Task: estimate the r2SCAN+rVV10 result for HgO2 in C2/m.
Answer: field gradient Vzz (Hg) -51.3 ×10²¹ V/m², field gradient's asymmetry (Hg) 0.70, quadrupole coupling size (Hg) 480 MHz and highest NQR line (Hg) 259 MHz